Calculated properties

Crystal  Symmetry  Case  Functional  Remark  Result  experiment
hexagonal YNi2Ge  P63/mmc  -  r²SCAN  doubtful: two programs disagree under PBEsol  cell length c 9.130 Å  -
triclinic TlHS  P-1  -  rVV10  doubtful  cell length c 9.988 Å  -
Cd2SiS4  I-42m  +1% uniaxial strain along [100]  r²SCAN  -  cell length c 9.640 Å; density 3.639 g cm⁻³; average distance from each atom to its closest neighbor 2.249 Å; shortest Si–X distance (X in the first shell) 2.130 Å; longest Si–X distance (X = first-shell neighbor) 2.130 Å; avg. transverse strain εT -0.350 %  -
Ta2MoO8  Cmm2  -  r²SCAN  doubtful: two programs disagree under PBEsol  cell length c 3.899 Å  -
tetragonal Ba2SrInO  P4/mmm  -  r²SCAN  -  cell length c 5.106 Å; density 5.165 g cm⁻³; average distance from each atom to its closest neighbor 2.891 Å  -
wurtzite CdSe  P63mc  +0.5% biaxial strain in the (10-10) plane  r²SCAN  -  cell length c 7.113 Å; density 5.481 g cm⁻³; average distance from each atom to its closest neighbor 2.657 Å; shortest Cd–X distance (X in the first shell) 2.657 Å; longest Cd–X distance (X = first-shell neighbor) 2.666 Å; out-of-plane strain normal to (10-10) -0.563 %  unstrained CdSe (hexagonal, P63mc): a = 4.3, c = 7.02 Å (single crystal), density 5.655 g/cm³ (single crystal, 298 K)
rhombohedral Zr2RuCo3  R-3m  -  r²SCAN  doubtful: two programs disagree under PBEsol  cell length c 12.31 Å  -
trigonal InGa3P4  P3m1  biaxial ε∥ = -3.6%, (10-10) plane  r²SCAN  -  cell length c 12.51 Å; density 4.530 g cm⁻³; average distance from each atom to its closest neighbor 2.332 Å; shortest Ga–X distance (X in the first shell) 2.300 Å; longest Ga–X distance (X = first-shell neighbor) 2.387 Å; out-of-plane strain normal to (10-10) 2.309 %  -